Simulation summary

We ran PBE on GeMg2O6Ti in R3 (remark: doubtful: it includes the strain energy of another functional's geometry) and found that its excess enthalpy over a mechanical mixture of R32 MgGeO3 and R32 MgTiO3 is 3.581 meV per atom.